{"compound": "reaction Rh(acac)(cod)* → Rh(cyclo[CCH2CH2CHCHCH2CH2CH])(acac)* + H* on Rh(211) precovered with 7.9 NH per nm²", "system": "1.78 nm² cell, acac: acetylacetonate, cod: 1,5-cyclooctadiene", "method": "harmonic transition-state theory on optB88-vdW//rev-vdW-DF2", "remark": "the same calculation in rev-vdW-DF2 missed its lab check on clean surfaces' barriers; the surface itself rearranges; the layer rearranges into a higher form than its reference, and a lower one may exist; any barrier to entering the layer is left out; may be too fast, as any rise to the separated fragments isn't counted", "log10(reaction probability per collision from the gas) at 300 °C, site blocking by the layer ignored": -2.7}
{"compound": "CH3OH* → CH3O* + H* step on ruthenium(10-15) carrying 2.4 preadsorbed N,N'-dimethylacetamidinate (Me-amd) ligands per nm²", "system": "1.69 nm² cell, Me-amd: N,N'-dimethylacetamidinate", "method": "harmonic transition-state theory on optB88-vdW//rev-vdW-DF2", "remark": "the same calculation in rev-vdW-DF2 missed its lab check on clean surfaces' barriers; any barrier to entering the layer is left out", "log10(reaction probability per collision from the gas) at 300 °C, site blocking by the layer ignored": -1.4}
{"compound": "the reaction Mo((CH3)3CN)2(N(CH3)2)2* → Mo(CH3C(CH2)(CH3)N)((CH3)3CN)(N(CH3)2)2* + H* on Mo(321) precovered with 9.0 NH per nm²", "system": "1.67 nm² cell", "method": "harmonic transition-state theory on r2SCAN+rVV10//rev-vdW-DF2", "remark": "the same calculation in rev-vdW-DF2 missed its lab check on clean surfaces' barriers; the barrier may be far too high, as the path may not begin at the reactant's lowest pose; the search may have missed a lower arrangement of the layer; any barrier to entering the layer is left out; may be too fast, as any rise to the separated fragments isn't counted", "log10(reaction probability per collision from the gas) at 300 °C, site blocking by the layer ignored": -5.3}
{"compound": "reaction chd* → cyclo[CH2CHCHCHCHCH]* + H* on Ir(111) precovered with 1.9 hfac per nm²", "system": "1.61 nm² cell, chd: 1,3-cyclohexadiene, hfac: hexafluoroacetylacetonate", "method": "harmonic transition-state theory on optB88-vdW//rev-vdW-DF2", "remark": "the same calculation in rev-vdW-DF2 missed its lab check on clean surfaces' barriers; any barrier to entering the layer is left out; may be too fast, as any rise to the separated fragments isn't counted", "log10(reaction probability per collision from the gas) at 300 °C, site blocking by the layer ignored": 0.0}